| Formula | Space group | Case | Functional | Cell volume per atom [Å3/atom] |
|---|---|---|---|---|
| BaHfH6 | R-3m | at 6 GPa | r²SCAN | 8.6 |
| AlP3N4 | Pmm2 | - | LDA | 11.1 |
| PbCdTi2 | Pmmm | -0.75% biaxial strain in the (001) plane | r2SCAN+rVV10 | 19.0 |
| SnS2 | Fd-3m | +2.25% biaxial strain in the (001) plane | PBE | 25.0 |